First-principles data

polar orthorhombic (Pca21) ZrO2 with La on 12.5% of the cation sites and compensating vacancies on 3.12% of the O sites, with the dopants clustered on neighbouring sites, stress-free, Zr28La4O62 cell, uniform polarization reversal through the tetragonal structure; HSE06 on r2SCAN+rVV10 geometries (remark: not checked against measurements; the polar phase is strongly distorted; the tetragonal structure is distorted; the reversed state isn't stable); barrier height to the tetragonal (t) phase: 9.2 meV per formula unit
Ti-substituted Pca2₁ ZrO₂, 25% of cation sites, fully relaxed, one Zr₂₄Ti₈O₆₄ SQS, uniform switching through the tetragonal P4_2/nmc structure; r2SCAN+rVV10 (remark: not checked against measurements; the tetragonal structure is distorted; the reversed state isn't stable); barrier height to the tetragonal (t) phase: 8.7 meV per formula unit
polar o-ZrO₂ with 9.38% of the cations replaced by Co and 4.69% of the O sites left vacant as compensation, fully relaxed, one Zr₂₉Co₃O₆₁ SQS, uniform switching through the tetragonal P4_2/nmc structure; r2SCAN+rVV10 (remark: not checked against measurements; the reversed state isn't stable); barrier height to the tetragonal (t) phase: 37.2 meV per formula unit
polar o-Hf₀.₅Zr₀.₅O₂ with 12.5% of the cations replaced by Er and 3.12% of the O sites left vacant as compensation, fully relaxed, one Hf₁₄Zr₁₄Er₄O₆₂ SQS, uniform switching through the tetragonal P4_2/nmc structure; r2SCAN+rVV10 (remark: not checked against measurements; the reversed state isn't stable); barrier height to the tetragonal (t) phase: 19.6 meV per formula unit
polar o-ZrO₂ with 12.5% of the cations replaced by Nd and 3.12% of the O sites left vacant as compensation, fully relaxed, one Zr₂₈Nd₄O₆₂ SQS, uniform switching through the tetragonal P4_2/nmc structure; r2SCAN+rVV10 (remark: not checked against measurements; the polar phase is strongly distorted; the tetragonal structure is distorted; the reversed state isn't stable); barrier height to the tetragonal (t) phase: 5.5 meV per formula unit
Pca2₁ ZrO₂ with Si on 12.5% of cation sites, the dopants filling neighbouring cation planes one after another along a, mechanically free, Zr₂₈Si₄O₆₄ cell, homogeneous polarization reversal along the pathway through the tetragonal polymorph; r2SCAN+rVV10 (remark: not checked against measurements; the tetragonal structure is distorted; the reversed state isn't stable); barrier height to the tetragonal (t) phase: 10.2 meV per formula unit
polar o-ZrO₂ with 6.25% of the cations replaced by Ba and 3.12% of the O sites left vacant as compensation, fully relaxed, one Zr₃₀Ba₂O₆₂ SQS, uniform switching through the tetragonal P4_2/nmc structure; HSE06 on r2SCAN+rVV10 geometries (remark: not checked against measurements; the tetragonal structure is distorted; the reversed state isn't stable); barrier height to the tetragonal (t) phase: 24.5 meV per formula unit
polar orthorhombic (Pca21) ZrO2 with Ba on 3.12% of the cation sites and compensating vacancies on 1.56% of the O sites, (111) film at -3% biaxial strain, one quasi-random Zr31BaO63 cell, uniform polarization reversal through the tetragonal structure; r2SCAN+rVV10 (remark: not checked against measurements; the tetragonal structure is distorted; the reversed state isn't stable); barrier height to the tetragonal (t) phase: 20.9 meV per formula unit
polar o-HfO₂ with 9.38% of the cations replaced by Mn and 4.69% of the O sites left vacant as compensation, fully relaxed, one Hf₂₉Mn₃O₆₁ SQS, uniform switching through the tetragonal P4_2/nmc structure; r2SCAN+rVV10 (remark: not checked against measurements; the polar phase is strongly distorted; the tetragonal structure is distorted; the reversed state isn't stable); barrier height to the tetragonal (t) phase: 11.6 meV per formula unit
ZrO₂ (polar orthorhombic, Pca2_1) co-doped with La on 6.25% and Ga on 6.25% of cation sites, with charge-compensating vacancies on 3.12% of the O sublattice, fully relaxed, one Zr₂₈La₂Ga₂O₆₂ SQS, uniform switching through the tetragonal P4_2/nmc structure; HSE06 on r2SCAN+rVV10 geometries (remark: not checked against measurements; the polar phase is strongly distorted; the tetragonal structure is distorted; the reversed state isn't stable); barrier height to the tetragonal (t) phase: 2.7 meV per formula unit
polar orthorhombic (Pca21) Hf₀.₅Zr₀.₅O₂ with Al on 12.5% of the cation sites and Nb on 12.5% of the cation sites, fully relaxed, one Hf₁₂Zr₁₂Al₄Nb₄O₆₄ SQS, uniform switching through the tetragonal P4_2/nmc structure; HSE06 on r2SCAN+rVV10 geometries (remark: not checked against measurements; the tetragonal structure is distorted; the reversed state isn't stable); barrier height to the tetragonal (t) phase: 6.4 meV per formula unit
polar orthorhombic (Pca21) Hf0.5Zr0.5O2 with La on 6.25% of the cation sites, Al on 6.25% of the cation sites and compensating vacancies on 3.12% of the O sites, stress-free, one quasi-random Hf14Zr14La2Al2O62 cell, uniform polarization reversal through the tetragonal structure; HSE06 on r2SCAN+rVV10 geometries (remark: not checked against measurements; the polar phase is strongly distorted; the tetragonal structure is distorted; the reversed state isn't stable); barrier height to the tetragonal (t) phase: 8.5 meV per formula unit
HfO₂ (polar orthorhombic, Pca2_1) co-doped with La on 12.5% and Ti on 6.25% of cation sites, with charge-compensating vacancies on 3.12% of the O sublattice, fully relaxed, one Hf₂₆La₄Ti₂O₆₂ SQS, uniform switching through the tetragonal P4_2/nmc structure; HSE06 on r2SCAN+rVV10 geometries (remark: not checked against measurements; the polar phase is strongly distorted; the tetragonal structure is distorted; the reversed state isn't stable); barrier height to the tetragonal (t) phase: 13.4 meV per formula unit
Hf₀.₅Zr₀.₅O₂ (polar orthorhombic, Pca2_1) co-doped with Al on 6.25% and Si on 3.12% of cation sites, with charge-compensating vacancies on 1.56% of the O sublattice, fully relaxed, one Zr₁₅Hf₁₄Al₂SiO₆₃ SQS, uniform switching through the tetragonal P4_2/nmc structure; r2SCAN+rVV10 (remark: not checked against measurements; the polar phase is strongly distorted; the tetragonal structure is distorted; the reversed state isn't stable); barrier height to the tetragonal (t) phase: 12.1 meV per formula unit